DFT results

| formula | space group | case | theory | remark | complex binding energy (positive = bound) for Fermi level at the host's own trapped hole's level [eV] |
|---|---|---|---|---|---|
| ordered Hf0.5Zr0.5O2 | Pc | C-La pair (C(O)–La(Zr)), an ordered alloy | HSE06 | the host may rearrange around C_O–La_Zr(+5); C_O–La_Zr(+5) may not be converged; the host may rearrange around C_O(+6); C_O(+6) may not be converged; the host may rearrange around La_Zr(+2) | 1.00 |